Computed values

GGA-PBE gives monoclinic Si2GeO6 (space group C2) (+0.8% biaxial strain in the (010) plane) a longest distance from O to its first shell of neighbours of 1.758 Å and a strain normal to the (010) plane of -0.254 %.
GGA-PBE predicts that orthorhombic CaBaZr2O6 (space group Amm2) has a volume of 14.7 Å³/atom.
PET-OMat-S (machine-learned potential) gives tetragonal CrTi3MoN5 (space group I4mm) (remark: not the ground state) a shear modulus (Hill average) of 105.2 GPa, a Young's modulus (Hill average) of 278.8 GPa, an elastic constant C11 of 439.3 GPa, an elastic constant C12 of 209.9 GPa, an elastic constant C13 of 150.3 GPa and an elastic constant C33 of 500.6 GPa.
r²SCAN predicts that trigonal HgZnSe2 (space group P3m1) (+0.8% biaxial strain in the (10-10) plane) has a volume of 26.2 Å³/atom.
GGA-PBEsol predicts that cubic SrHF (space group F-43m) (remark: without LO-TO splitting) has a highest zone-center phonon frequency of 830 cm-1.
r²SCAN predicts that monoclinic CoNi3GeSi3 (space group Pm) (+1% biaxial strain in the (010) plane) has a volume of 12.2 Å³/atom.
HSE gives monoclinic BaSr2Co3O6 (space group C2) a largest spin moment on one atom of 2.345 μB.
AM05 predicts that Y2Cl3 (space group C2/m) (+3.6% biaxial strain in the (001) plane) has a mean electron effective mass of 2.41 m_e.
PBEsol+D3 gives monoclinic Ge2Si3O10 (space group C2) (remark: doubtful: it includes the strain energy of another functional's geometry) a formation energy of -2.25 eV/atom.
PBE+U gives orthorhombic Eu2Fe2CoGe5 (space group Ibam) a net magnetic moment of 1.18 μB/atom.
WC gives PbZnTe2 (space group R-3m) (on the lattice of CdZnTe2) a density of states within about 0.2 eV of the Fermi level of 0.230 states/eV per atom and a mean Fermi velocity of 6.559 10⁵ m/s.
RPBE predicts that a 2D sheet of BSb has an electron affinity of 4.10 eV.